Calculated properties

compound & space group & case & method & result \\
\hline
TaMoSe₄ & P2/m, No. 10 & P = 0.5 GPa & r2SCAN+rVV10 & density of states within about 0.2 eV of the Fermi level 0.513 states/eV per atom \\
Co3NiSiPb & P3m1 & -1.5% uniaxial strain along [0001] & PBE & density of states within about 0.2 eV of the Fermi level 1.197 states/eV per atom; spin polarisation near the Fermi level -45.36 %; largest spin moment on one atom 0.877 μB \\
Ag₄InBi & P6̄m2, No. 187 & P = 8 GPa & PBE & density of states within about 0.2 eV of the Fermi level 0.309 states/eV per atom \\
Pt3Cd3Ga2 & Pm & - & PBEsol & density of states within about 0.2 eV of the Fermi level 0.414 states/eV per atom \\
HfTa3N4 & P-6m2 & on the lattice of HfZr3N4 & SCAN & density of states within about 0.2 eV of the Fermi level 0.321 states/eV per atom \\
SrYCo4C4 & F222 & -2% biaxial strain in the (001) plane & PBEsol & density of states within about 0.2 eV of the Fermi level 0.698 states/eV per atom; energy relative to the unstrained cell 8.386 meV/atom; mean in-plane stress, positive in tension -5.956 GPa \\
auricupride (AuCu₃) & - & (001)-plane biaxial strain: +0.8% & r2SCAN & density of states within about 0.2 eV of the Fermi level 0.276 states/eV per atom; energy relative to the unstrained cell 0.673 meV/atom; mean in-plane stress, positive in tension 1.034 GPa \\
L12 AuAg₃ & - & - & PBEsol & density of states within about 0.2 eV of the Fermi level 0.307 states/eV per atom; shear modulus (Hill average) 35.77 GPa; Young's modulus (Hill average) 98.41 GPa; elastic constant C11 158.7 GPa; elastic constant C12 118.3 GPa; elastic constant C44 52.42 GPa \\